DFT results

Formula  Functional  Remark  Result
Fm-3m NbC(100) on Im-3m W(110), fit 3  r2SCAN+rVV10  -  ideal work of separation 3.81 J/m²; shortest nearest-neighbor distance across the interface 2.18 Å; ΔΦ (film relative to the substrate) -1.36 eV
fcc Ag (111)/rocksaline MgMoN2 (0001) interface  r2SCAN+rVV10  this method failed a lab check: work of separation  ideal work of separation 1.75 J/m²
P-6m2 MoP(0001) on Im-3m Fe(110), fit 2  r2SCAN+rVV10  -  ideal work of separation 5.13 J/m²; shortest nearest-neighbor distance across the interface 2.42 Å; ΔΦ (film relative to the substrate) -0.802 eV
F-43m GaP(111)B on R-3m Sb2Te3(0001), fit 2  r2SCAN+rVV10  -  ideal work of separation 0.448 J/m²; shortest nearest-neighbor distance across the interface 2.65 Å; interface dipole 0.466 eV